First-principles data

Calculations on PH on Al/Ru-terminated RuAl(110) with rev-vdW-DF2 yield a shortest P–Ru bond length between adsorbate and surface of 2.31 angstrom, a shortest P–Al bond length between adsorbate and surface of 2.55 angstrom and an internal P-H bond length of the adsorbate of 1.47 angstrom.